Ru₂Al₃Ga [C2, #5]
functional: HSE06 hybrid DFT
computed electronic band gap: 0.61 eV

C4H12Br4FeP [F-43m], +1% biaxial strain in the (001) plane
functional: rVV10
computed electronic band gap: 0.97 eV

SrMnCl₄ [P2/m, #10], spins parallel
functional: HSE06 hybrid DFT
computed electronic band gap: 4.95 eV

Mo₃InO₉ [P6mm, #183], +3.6% uniaxial strain along [0001], other dimensions held
functional: r2SCAN-L
computed electronic band gap: 0.00 eV

CoSc₂O [R-3m, #166], -1% uniaxial strain along [0001]
functional: HSEsol
computed electronic band gap: 0.00 eV

MgTaRh₂ [Fm-3m, #225]
functional: HSE12
computed electronic band gap: 0.00 eV

PtPd₄Cu₃ [Pmmm, #47], on the lattice of PtAu4Cu3
functional: HSE06 hybrid DFT
computed electronic band gap: 0.00 eV

C₄H₄N₆Te₅ [P2₁/c, #14]
functional: HSE06+D3
computed electronic band gap: 1.27 eV

Ag3AuSb4Te4 [P1], P1 order
functional: HSE06 hybrid DFT
computed electronic band gap: 0.00 eV

Ni12AlSb3 [P4/mmm], on the lattice of Ni12AlAs3
functional: HSE06 hybrid DFT
computed electronic band gap: 0.00 eV

C₅H₄Br₂OS₂ [C2/c, #15], at 2 GPa
functional: GW (G0W0@PBE)
computed electronic band gap: 3.91 eV

PdNi₈CuSn₂ [P3m1, #156]
functional: HSE06 hybrid DFT
computed electronic band gap: 0.00 eV